Crystal; Symmetry; System; Functional; ⟨d(P–Ga)⟩ over 4 Ga neighbors of the defect P [Å]
wurtzite GaN; P63mc; P on N's site next to interstitial Ga, charge +3, Cs symmetry; RPBE at r²SCAN's lattice; 2.263